| compound | space group | theory | bulk modulus [GPa] |
|---|---|---|---|
| hexagonal Sc4AlN3 | P6_3/mmc, no. 194 | HSE12s | 153 |
| La2Ir2Au | P2/m | MACE-MPA-0 (machine-learned potential) | 90 |
| monoclinic Sc2SbAsS6 | Pm, no. 6 | PET-MAD-S 1.6+D3(BJ) (machine-learned potential) | 34 |
| orthorhombic Pd6Au5In | Immm, no. 71 | DFT-PBEsol | 180 |